We ran r²SCAN+rVV10 on the AcPt$_3$S$_4$ (211) surface (Pm$\bar{3}$n) (same facet, different termination) and found that its surface energy γ is 1.1 J m⁻².
We ran DFT (PBE) on the (001) surface of SrCo2Ge2 (I4/mmm) (no spin) and found that its surface energy γ is 0.9 J m⁻².
When the (331) surface of Li2RuGe (F-43m) is calculated with DFT (r2SCAN), the surface energy γ is 1.1 J m⁻².
We ran DFT (r2SCAN) on the (11-21) surface of CuZnS2 (P3m1) and found that its surface energy γ is 0.6 J m⁻².
When the α-titanium nitride bromide (001) surface (Pmmn) is calculated with r²SCAN+rVV10, the surface energy γ is 0.1 J m⁻².
We ran DFT (r2SCAN) on the Ba$_8$Pt$_3$P$_3$ (10$\bar{1}$1) surface (R3) and found that its surface energy γ is 0.6 J m⁻².
We ran DFT (r2SCAN) on the CsCaRh$_4$Ge$_4$ (001) surface (P4/mmm) and found that its surface energy γ is 0.3 J m⁻².
When the (210) surface of NaAuSn (Pnma) is calculated with DFT (r2SCAN), the surface energy γ is 0.5 J m⁻².
When the DyRhSi (201) surface (Pnma) is calculated with DFT (r2SCAN), the surface energy γ is 1.6 J m⁻².
When the Li$_2$RhPb (210) surface (F$\bar{4}$3m) is calculated with r²SCAN+rVV10, the surface energy γ is 1.2 J m⁻².
When the (110) surface of antiperovskite Sc3InB (Pm-3m) is calculated with r²SCAN+rVV10, the surface energy γ is 1.7 J m⁻².
We ran DFT (PBE) on the (001) surface of SrNiSn2 (Cmcm) (no spin) and found that its surface energy γ is 0.7 J m⁻².